Computed values

crystal, symmetry, case, method, E_vac − EF [eV]
Mn₆ScSi₆ (101̄1), "P6/mmm, #191", -, r2SCAN, 4.66
Co2P, Pnma, (101) surface, r2SCAN, 4.70
Mg2PtSi2, C2/m, (112) surface, r2SCAN, 4.26
C₂HfNb (100), "I4₁/amd, #141", -, r2SCAN, 3.38